Simulation summary

With DFT-PBEsol, we obtain for C substituting for B in Mg2TiIr5B2 (P4/mbm) (1 in 8) (remark: doubtful) a substitution energy E_sub of 2.23 eV. Calculations on Hf replacing vanadium (site 2 of 4) in V3S5 (vanadium sulfide) (P-1) (on 1 of 12 sublattice sites) with DFT-PBEsol yield a substitution energy E_sub of -1.20 eV. Calculations on Se replacing B in yttrium hexaboride (Pm-3m) (on 1 of 24 sublattice sites) with SG4 (remark: doubtful: it includes the strain energy of another functional's geometry) yield a substitution energy E_sub of 3.65 eV. With PET-OMAD-S (machine-learned potential), we obtain for Hf replacing Nb (site 2 of 2) in TaNb2WP4 (tantalum niobium tungsten phosphide) (Pmm2) (on 1 of 8 sublattice sites) a substitution energy E_sub of -0.33 eV. Calculations on In replacing Se (site 2 of 3) in hafnium triselenide (P2_1/m) (on 1 of 24 sublattice sites) with PET-MAD-S 1.6+D3(BJ) (machine-learned potential) yield a substitution energy E_sub of 0.46 eV. Calculations on Sn replacing Bi in Bi2MnNiO6 (bismuth manganese nickel oxide) (P2_1/c) (on 1 of 8 sublattice sites) with BEEF-vdW (remark: doubtful: it includes the strain energy of another functional's geometry) yield a substitution energy E_sub of 0.34 eV. Calculations on Ca substituting for Cd in CdAs2 (I4122) (1 in 16) with r2SCAN+rVV10 (remark: doubtful: it includes the strain energy of another functional's geometry) yield a substitution energy E_sub of -1.75 eV. Calculations on Hg substituting for Au in Hf4Pt3Au (Pm) (1 in 4) with DFT-r2SCAN yield a substitution energy E_sub of 1.16 eV. Calculations on Nb replacing Hf in HfK2PoO6 (Fm-3m) (on 1 of 4 sublattice sites) with PET-MAD-S 1.6 (machine-learned potential) yield a substitution energy E_sub of 0.91 eV. Calculations on Pd replacing Ag (next to 5 Ag, 4 Au and 3 In) in intermetallic Au2Ag3In2 (C2/m) (on 1 of 12 sublattice sites) with DFT-HSE06 (remark: doubtful: it includes the strain energy of another functional's geometry) yield a substitution energy E_sub of -0.77 eV. Calculations on Cl substituting for Se (next to 3 Cd and 1 Hg) in Cd3HgSe2Te2 (Pm) (1 in 8) with DFT-r2SCAN yield a substitution energy E_sub of -0.10 eV. With r2SCAN+rVV10, we obtain for Pb substituting for Ga (site 5 of 7) in Ga7AlTe4Se4 (P3m1) (1 in 21) a substitution energy E_sub of 1.67 eV. With DFT-PBEsol, we obtain for Pb substituting for Sn in Mn3SnGe2 (P6/mmm) (1 in 6) a substitution energy E_sub of 0.77 eV. With r2SCAN+rVV10, we obtain for Au substituting for Pb in PbZrO3 (Imma) (1 in 8) a substitution energy E_sub of 4.60 eV. With DFT-r2SCAN, we obtain for Ag replacing Ru in intermetallic TaRuRhNi (Pmmm) (on 1 of 8 sublattice sites) a substitution energy E_sub of 0.93 eV. Calculations on Ba replacing Ca in CaV2O5 (calcium vanadium oxide) (P2_1/m) (on 1 of 4 sublattice sites) with DFT-PBEsol (remark: doubtful: it relaxed to a cell whose proportions differ from the given one's by over 8%) yield a substitution energy E_sub of 0.34 eV.